DFT results

When the reaction MoOCl4 → MoOCl4* (with its Mo=O added across a bond of the surface's Si, which opens) on amorphous SiO2 with a surface F density of 4.1 nm⁻² (A = 1.45 nm² per cell) is calculated with r2SCAN+rVV10 (remark: one patch of a glass that a learned potential made; the slab has a lower form), the length of the new Mo-O bond in the product is 1.91 Å and the length of the new O-Si bond in the product is 1.63 Å.
We ran r2SCAN+rVV10 on the reaction O-H* + Mo(NMe2)4 → O-Mo(NMe2)3* + HNMe2 (Mo(NMe2)4 = tetrakis(dimethylamido)molybdenum) on amorphous HfO2 with 6.7 OH per nm² (1.19 nm² cell) (remark: one patch of a glass that a learned potential made) and found that its length of the new Mo-O bond in the product is 1.91 Å.